Simulation summary

With r2SCAN meta-GGA, we obtain for LaSb2 (space group #129) (no spin) a density ρ of 6.81 g cm⁻³, an energy of cohesion of 3.90 eV atom⁻¹ and a D(EF) of 0.852 per eV per atom. With r2SCAN meta-GGA, we obtain for orthorhombic SnZnN2 (space group #33) a formation energy of -0.09 eV atom⁻¹. Calculations on In4Na2K3I9 (space group #139) with r²SCAN+rVV10 yield a shear modulus of 6 GPa and a modulus of elasticity in tension of 17 GPa. Calculations on Ga2PdTa3C (space group #227) with r2SCAN meta-GGA yield a computed band-gap energy of 0.00 eV. Calculations on Nb18Sb11Te31 (space group #156) with r²SCAN+rVV10 yield a shear modulus of 70 GPa and a modulus of elasticity in tension of 172 GPa. Calculations on As18H16S22 (space group #1) with a fit to the RPA's screening (on r²SCAN's bands) yield an inverse screening radius of 1.19 Å⁻¹. Calculations on Co2BeO4 (space group #62) (ion: Cu, by: interstitial, directions: 1) with a search for hops corrected in HSE06 (with a learned potential, which alone relaxed some or all structures) yield a HSE06 migration barrier of interstitial Cu along the lowest-energy path of 1.67 eV. Calculations on Ni2SrB2C (space group #139) with r2SCAN meta-GGA yield a B0 of 151 GPa. With r2SCAN meta-GGA, we obtain for SnGa2Sc4ZnS12 (space group #4) a shear modulus of 19 GPa and a modulus of elasticity in tension of 48 GPa. Measurements on OsP4 (P21/c) find a density of 6.78 g/cm³ (r (CdP4 type), 298 K, X-ray density). Calculations on α-OsP4 (space group #14) with r2SCAN meta-GGA yield a density ρ of 6.72 g cm⁻³, a formation energy with respect to competing phases of 17 meV/atom and an energy of cohesion of 4.78 eV atom⁻¹. With r2SCAN meta-GGA, we obtain for the RuNiTc2 (1 1 0) surface (space group #63) (no spin) a specific surface energy of 2.83 J/m^2. With r²SCAN+rVV10, we obtain for Si10C10F (space group #164) a total magnetic moment per atom of 0.00 Bohr magnetons per atom. With r²SCAN+U, we obtain for VCrO3 (space group #155) a formation energy of -2.43 eV atom⁻¹. Calculations on CoTe3 (space group P21/c) with r2SCAN meta-GGA yield a maximum local magnetic moment of 0.73 μB, a spontaneous magnetization of 0.05 T, an absolute spin polarisation at the Fermi level of 36 % and a lowest energy among non-FM spin configurations, referenced to FM of 8 meV per magnetic atom. With r2SCAN meta-GGA, we obtain for Ni2SbTe (space group #164) a shear modulus of 22 GPa and a modulus of elasticity in tension of 54 GPa. With r2SCAN meta-GGA, we obtain for V6Ca2Ba8O25 (space group #143) a computed band-gap energy of 2.71 eV. Calculations on the (10-10) surface of Ca2ZrO3 (space group P63/mmc) with r2SCAN meta-GGA yield a specific surface energy of 1.13 J/m^2. In experiments on Al2TiO5 (Cmcm), the formation enthalpy is -2625.5 kJ/mol (298 K). Calculations on Al2TiO5 (space group Cc) with r2SCAN meta-GGA yield a formation energy of -3.31 eV atom⁻¹. Calculations on Sr2Ba4C9 (space group #12) with r²SCAN+rVV10 yield a volume per atom of 19.2 Å³ per atom. With r2SCAN meta-GGA, we obtain for the (11-20) surface of Na3AgY4CdF18 (space group P3) a specific surface energy of 0.70 J/m^2. Calculations on the Ru2SrBa3O9 (10-13) surface (space group #194) with r2SCAN meta-GGA yield a specific surface energy of 0.98 J/m^2. Calculations on CsTh2I5 (space group Pbcm) with r²SCAN+rVV10 yield a formation energy of -1.32 eV atom⁻¹. With r2SCAN meta-GGA, we obtain for Bi2MoWTi4 (space group #123) a total magnetic moment per atom of 0.00 Bohr magnetons per atom. With r2SCAN meta-GGA, we obtain for Ga3Rh10Ti7 (space group #12) a density ρ of 9.00 g cm⁻³, a formation energy with respect to competing phases of 18 meV/atom, an energy of cohesion of 5.66 eV atom⁻¹ and a D(EF) of 0.34 per eV per atom. Calculations on CaMgPO3N (space group Pnma) with r2SCAN meta-GGA yield a density ρ of 3.04 g cm⁻³, a formation energy with respect to competing phases of 71 meV/atom and an energy of cohesion of 5.42 eV atom⁻¹. With r2SCAN meta-GGA, we obtain for Cd2Ru3Ta2 (space group #139) a density ρ of 12.61 g cm⁻³, a formation energy with respect to competing phases of 2 meV/atom, an energy of cohesion of 5.57 eV atom⁻¹ and a D(EF) of 0.20 per eV per atom. With r2SCAN meta-GGA, we obtain for Co3Ge2As (space group Pnma) a density ρ of 8.44 g cm⁻³, a formation energy with respect to competing phases of 16 meV/atom, an energy of cohesion of 4.27 eV atom⁻¹ and a D(EF) of 0.20 per eV per atom. With r2SCAN meta-GGA, we obtain for BeCaPF (space group #166) a computed smallest valence-to-conduction band separation at the same k-point of 1.98 eV. Calculations on Ti3AlO8 (space group #2) (no spin) with r²SCAN+U yield a computed band-gap energy of 2.49 eV. Calculations on In6Cs2Ge3Te14 (space group #164) with r²SCAN+rVV10 yield a shear modulus of 10 GPa and a modulus of elasticity in tension of 25 GPa. With r2SCAN meta-GGA, we obtain for G-phase Co16Ta6Si7 a computed band-gap energy of 0.00 eV. Calculations on Ca2NiO3Br (space group P4/nmm) with r²SCAN+rVV10 yield an exfoliation energy without dispersion correction of 3.4 meV Å⁻².